Computed values

Formula & Space group & System & Functional & Remark & Result \\
\hline
amorphous InZnO_x (In/Zn = 2/1) & - & O atom (of those within 4 Å) whose 1s level changes most at interstitial H (charge -1) & LAK ΔSCF on r2SCAN geometries & not checked against measurements; a learned potential made the glass; some sites aren't minima in HSE06; most sites probably have a lower form & scatter (1σ) of the core-level O 1s binding-energy shift (over 8 sites) 0.29 eV \\
MoCl$_5$* → MoCl$_4$* + Cl* on the Si-terminated tetragonal MoSi$_2$(112) surface & - & - & rev-vdW-DF2 & this method missed its lab check & activation barrier from the adsorbed reactant 0.09 eV; energy of the transition state relative to the gas-phase reactant -3.40 eV \\
InGaZnO$_4$ with an amorphous structure & - & Zn atom (bonded to 4 O; 3.34 Å from the defect) at interstitial H (charge -1; as a hydroxyl; nearest metals Ga at 2.4 Å, Zn at 2.6 Å, In at 2.8 Å, Ga at 3.1 Å and Zn at 3.3 Å) & r2SCAN & such values missed their lab check; a learned potential made the glass; metals trap two of the electrons, and in HSE06 such forms are almost never as stable as charge +1; includes a lasting rearrangement of the glass & quadrupole coupling C_Q of ⁶⁷Zn -27.2 MHz; field-gradient asymmetry η 0.66 \\
polar orthorhombic (Pca21) Hf0.5Zr0.5O2 with Ba on 9.38% of the cation sites and compensating vacancies on 4.69% of the O sites & - & stress-free, one quasi-random Zr15Hf14Ba3O61 cell & r2SCAN+rVV10 & a more distorted form of the stress-free polar phase is lower & effective coordination number of Ba 7.1; mean bond length of Ba 2.604 Å; effective coordination number of Hf 6.4; mean bond length of Hf 2.122 Å; effective coordination number of Zr 6.3; mean bond length of Zr 2.137 Å \\
the reaction Al(CH3CH(CH2)CH3)F* → Al(CH3CH(CH2)CH3)* + F* on Al/Ni-terminated NiAl(110) & - & - & RPBE//rev-vdW-DF2 & this method puts whole depositions too far uphill & reaction energy (each species adsorbed separately) 0.64 eV \\
the reaction Zn(hfac)* → Zn* + hfac* on Ru(0001) & - & hfac: hexafluoroacetylacetonate & r2SCAN+rVV10//rev-vdW-DF2 & this method puts whole depositions too far uphill & reaction energy (each species adsorbed separately) -0.01 eV \\
SiI$_2$OH* on Si-terminated Mo$_3$Si(110) & - & - & RPBE//rev-vdW-DF2 & the same calculation in rev-vdW-DF2 missed its lab check & formation energy (against H2O(g), SiH4(g), HI(g) and H2(g)) -2.82 eV \\
the gas-phase reaction InEt2(hmds) → InEt2 + hmds & - & hmds: bis(trimethylsilyl)amido & ωB97M-V//PBE0-D3(BJ) & not checked against measurements & bond dissociation enthalpy at 298 K 359.7 kJ/mol; Gibbs energy of reaction at 298 K and 1 bar 294 kJ/mol; Gibbs energy of reaction at 500 K and 1 bar 247 kJ/mol; Gibbs energy of reaction at 700 K and 1 bar 200 kJ/mol \\
Ru2Si & Pnma & Ru vacancy, the 4c Ru site whose nearest neighbor is Si at 2.44 Å & r2SCAN & - & relaxation volume (192-site supercell) -4.7 Å³; distance from the vacant site to the nearest Si atom 2.28 Å \\
the reaction CH2NH2* → CHNH2* + H* on Sc/Si-terminated ScSi(010) (axes c < a < b) & - & - & harmonic transition-state theory on RPBE//rev-vdW-DF2 & - & log10 of the forward rate constant in s⁻¹ (200 °C) -3.6; log10 of the forward rate constant in s⁻¹ (300 °C) -0.7; log10 of the forward rate constant in s⁻¹ (400 °C) 1.3; log10 of the backward rate constant in s⁻¹ (300 °C, per site at unit coverages) 5.8 \\
scission of surface-bound CH$_3$NCH into surface-bound CH$_3$N and CH on the N/Ti termination of TiN(100) & - & - & rev-vdW-DF2 & - & C-N distance in the transition state (breaking bond) 2.24 Å; magnitude of the transition state's imaginary frequency (rigid slab) 118 cm-1; net Bader charge on the adsorbate in the transition state -0.59 e; zero-point correction to the forward barrier -0.06 eV \\
amorphous Si$_{44}$O$_{66}$ (SiOₓ, x = 1.5) & - & reaction Si-Si + NH3 → Si-NH2 + H-Si of one molecule with one Si-Si bond, at one 2.36 Å bond picked for a low product, with the attacked Si bonded to 2 O and 2 Si, and the leaving Si to 2 O and 2 Si at angles of 97°, 115° and 117° to the bond & r2SCAN+rVV10 & the glass is a bond-switching model & zero-point correction to the energy of the molecule beside the bond before it reacts (relative to the free gas and the empty glass) 0.11 eV; zero-point correction to the reaction energy (from the free gas and the empty glass) 0.01 eV \\
SiCl2 adsorbed on amorphous SiO2 with 4.1 OH per nm² & - & coverage 0.69 per nm², intact & r2SCAN+rVV10 & one small patch, and a learned potential made the glass; the surface is metastable, as it has a lower form; at best metastable, as a reacted form is lower in r2SCAN+rVV10 & shortest bond from adsorbate Si to surface O 1.91 Å; shortest hydrogen bond (O-H···Cl, from the surface's H to the acceptor) 2.29 Å; largest change in Si-Cl bond length on adsorption 0.132 Å \\
S substituting for Ni at the coincidence interface of Pnma NiSi(010) with Ta-terminated WC-type TaN(0001) & - & areal solute density 1/1.42 nm⁻², commensurate 5:19 surface cells, θ = 7.4°, ε(TaN) = 3.5%, -3% & RPBE & the same calculation in r2SCAN missed its lab check; an idealized interface, with no sites tried inside the TaN; the conductor would break within itself first & Rice-Wang change in the work of separation per solute atom (negative if embrittling) (solute on the TaN fracture surface) -3.54 eV \\
amorphous hydrogenated silicon-rich nitride (SiN:H) with 13 atomic percent hydrogen (simulation cell Si$_{52}$N$_{56}$H$_{16}$) & - & reaction Si-Si + HF → Si-F + H-Si of one molecule with one Si-Si bond, reaction at one typical bond 2.33 Å long, with 3 N and 1 Si around the attacked silicon and 2 N and 2 Si around the outgoing one, whose remaining bonds lie 102°, 111° and 134° from the reacting bond & r2SCAN+rVV10 & this method missed its lab check on reaction energies; the glass is a bond-switching model & free energy of reaction (each gas at 1 bar, 25 °C) -0.70 eV; free energy of reaction (each gas at 1 bar, 400 °C) -0.10 eV; free energy of reaction (each gas at 1 bar, 900 °C) 0.69 eV \\
hexagonal boron nitride & - & substitutional La on the B site (La$_\text{B}$), each chemical potential set to the energy per atom of the pure element & HSE06 & a hybrid suits this metal reservoir poorly; not checked against measurements & formation energy with Fermi level in mid gap 4.46 eV; most stable charge with Fermi level in mid gap 0.00 e; formation energy with Fermi level at valence band top (charge +1) 3.69 eV; formation energy with Fermi level at valence band top (charge 0) 4.46 eV; formation energy with Fermi level at valence band top (charge -1) 9.49 eV \\
gas-phase dissociative electron attachment e⁻ + GeMe2Et → GeMeEt + CH3⁻ & - & - & r2SCAN-D4//ωB97X-D3(BJ) & not checked against measurements & thermochemical threshold energy at 0 K 2.19 eV \\
clean α-Al$_2$O$_3$(0001) surface & - & ordered monolayer of the carboxylic acid C11H5F17O2 (R-COOH → RCOO* + H*, R = 1H,1H,2H,2H-perfluorodecyl, H* on a surface anion), 2.04 molecules per square nanometre, with 2 in the computational cell & rev-vdW-DF2 & a surface atom has sunk, which raises the work function, and another form may be as low & number of gauche bonds in the tails 0 per cell; mean number of bonds to the surface 2 per molecule; mean bond length from the molecule's O to the surface's Al 1.85 Å; bond length from the molecule's F to the surface's Al 2.02 Å \\
gaseous c-C4H3F5 & - & name: 1,1,2,2,3-pentafluorocyclobutane & ωB97X-D3(BJ) & - & least positive Hirshfeld charge on one F atom -0.09 e; most positive Hirshfeld charge on one F atom -0.07 e; least positive Hirshfeld charge on one C atom that bears no H 0.11 e; most positive Hirshfeld charge on one C atom that bears no H 0.12 e; Hirshfeld charge on the CH2 group 0.05 e; Hirshfeld charge on the CH group 0.10 e \\
aluminum- and germanium-doped Pca2_1 Hf$_{0.5}$Zr$_{0.5}$O$_2$ with the two dopants on 6.25% and 3.12% of the cation sites respectively and 1.56% of the O sites vacant for charge compensation & - & fully relaxed, one Zr$_{15}$Hf$_{14}$Al$_2$GeO$_{63}$ special quasirandom structure (SQS), single-domain, x_1 along the long axis and x_3 along P, with P referenced to fluorite & PBEsol & not checked against measurements; uncertain, as one strain is very soft & piezoelectric constant d33 -2.0 pm/V; piezoelectric constant d31 -6.7 pm/V; piezoelectric constant d32 -2.4 pm/V; piezoelectric constant d15 -8.5 pm/V; piezoelectric constant d24 14.4 pm/V \\
adsorbed SiH$_2$I$_2$ on an isolated S-deficient MoS$_2$ monolayer, one out of every 16 upper-face S atoms being absent & - & not dissociated, surface concentration 0.72E14 cm-2 & ωB97M-V//r2SCAN+rVV10 & not checked against measurements & adsorption energy (negative if bound) -0.66 eV \\
gas-phase dissociative ionization e⁻ + InMe3(PMe3) → InMe3⁺ + PMe3 + 2 e⁻ & - & - & ωB97M-V//ωB97X-D3(BJ) & not checked against measurements & thermochemical threshold energy at 0 K 8.76 eV \\
gas-phase electron-impact dissociative ionization SiH$_2$(OH)$_2$ + e⁻ → OH⁺ + SiH$_2$(OH) + 2e⁻ & - & - & r2SCAN-D4//ωB97X-D3(BJ) & not checked against measurements & thermochemical threshold energy at 0 K 18.34 eV \\
pair of neutral Na and As atoms in vacuum & - & lowest-energy electronic state found & scalar-relativistic r2SCAN & - & highest occupied orbital energy (1.1 Å apart) -4.74 eV; highest occupied orbital energy (1.2 Å apart) -4.64 eV; highest occupied orbital energy (1.3 Å apart) -4.55 eV; highest occupied orbital energy (1.4 Å apart) -4.48 eV; highest occupied orbital energy (1.5 Å apart) -4.40 eV; highest occupied orbital energy (1.6 Å apart) -4.28 eV \\
WF$_6$ on β-Si$_3$N$_4$(0001) with 6.0 F and 6.0 NH per nm² & - & not dissociated, surface concentration 0.67E14 cm-2 & r2SCAN+rVV10 & - & shortest nonbonded distance from adsorbate W to surface F 3.57 Å; largest change in W-F bond length on adsorption 0.017 Å \\
bare Co(0001) & - & C atom (in C8H10O2Ru; bonded to 2 H, C and Ru; one of 2 alike) of the adsorbed product of the step Ru(dmbd)(CO)3 → Ru(dmbd)(CO)2* + CO* (dmbd = 2,3-dimethylbutadiene), coverage 1.19 per nm² & r2SCAN ΔSCF on r2SCAN+rVV10 geometries & its lab check passed, but had no case like this; the product may have lower forms & core-level C 1s binding energy (from the Fermi level, calibrated to one measured line) 283.42 eV \\
GaN (gallium(III) nitride) & P6$_3$mc & ordered alloy with In substituting for 1 of 2 Ga atoms, wurtzite phase, neutral GaInN$_2$ cell with P3m1 symmetry, In ordered in complete (0001) layers, under uniaxial tensile stress along [0001] & PBEsol & - & true tensile stress (at 1% tensile strain) 2.61 GPa; true tensile stress (at 2.5% tensile strain) 6.57 GPa; true tensile stress (at 5% tensile strain) 13.0 GPa; true tensile stress (at 7.5% tensile strain) 19.0 GPa; true tensile stress (at 10% tensile strain) 24.1 GPa; true tensile stress (at 12.5% tensile strain) 27.8 GPa \\
Cu monomer on Ta(110) with a quarter of the first-layer atoms replaced by Al & - & - & transition-state theory on PBEsol with r2SCAN+rVV10's prefactor & not checked against measurements; the added element's arrangement is assumed & rate per path of hopping in the easiest direction (25 °C) 4500 s⁻¹; rate per path of hopping in the easiest direction (100 °C) 240000 s⁻¹; rate per path of hopping in the easiest direction (250 °C) 2.2e+07 s⁻¹; rate per path of hopping in the easiest direction (400 °C) 2.7e+08 s⁻¹ \\
Al(CH$_3$O)I* → AlI* + CH$_3$O* on Al-terminated Al$_3$Ta(110) & - & - & harmonic transition-state theory on optB88-vdW//rev-vdW-DF2 & the same calculation in rev-vdW-DF2 missed its lab check on barriers; the saddle has no imaginary mode on a rigid slab & log10 of the forward rate constant in s⁻¹ (200 °C) 4.9; log10 of the forward rate constant in s⁻¹ (300 °C) 6.2; log10 of the forward rate constant in s⁻¹ (400 °C) 7.1 \\
antipolar Pbca Hf$_{0.5}$Zr$_{0.5}$O$_2$ co-doped with 6.25% Gd and 3.12% Ti on the cation sublattice and charge-compensated by 1.56% vacancies on the O sublattice & - & no applied stress, one SQS realization with cell contents Zr$_{15}$Hf$_{14}$Gd$_2$TiO$_{63}$ & PBEsol & not checked against measurements & shortest edge of the pseudocubic cell 5.039 Å; middle edge of the pseudocubic cell 5.066 Å; longest edge of the pseudocubic cell 5.246 Å \\
Sb-doped Si$_3$Ge (P-4m2, 1.5×10²¹ cm⁻³, 4.17% of Si sites substituted) & - & ordered alloy, periodic array of neutral dopants, site beside 2 Si and 2 Ge, at the undoped r2SCAN lattice, site symmetry mm2, no spin-orbit coupling & HSE06 on r2SCAN geometries & this method missed its lab check; another form is close in energy, and other methods may prefer it & optical effective mass (undoped host with as many electrons in rigid bands) 0.446 m_e; unscreened plasma energy (undoped host with as many electrons in rigid bands) 2.16 eV \\
CH$_4$ adsorbed on Cl-terminated Si(111), with one Cl on each top Si atom & - & not dissociated, surface concentration 0.87E14 cm-2 & r2SCAN+rVV10 & - & deformation energy of the surface 0.00 eV; deformation energy of the adsorbate 0.00 eV; interaction energy of the deformed adsorbate and surface -0.10 eV; nonlocal dispersion term of the adsorption energy -0.07 eV; zero-point energy change on adsorption 0.02 eV; highest harmonic wavenumber of the adsorbate 3147 cm-1 \\